Computed values

At the r2SCAN+rVV10 level, Zr3S2SeTe3 [R3] shows a C33 of 34.76 GPa, a C44 of 10.68 GPa and a polycrystalline Poisson's ratio ν (Hill average) of 0.224. According to HSE06 hybrid DFT, the niobium gallium antimonide Nb2GaSb3 [P-4m2, #115] has a C33 of 302.8 GPa, a C44 of 82.62 GPa, a polycrystalline Poisson's ratio ν (Hill average) of 0.216, a polycrystalline longitudinal sound velocity of 5.417 km s⁻¹, a S-wave velocity of the polycrystalline material of 3.261 km s⁻¹ and a Debye temperature from elastic constants of 395.0 K.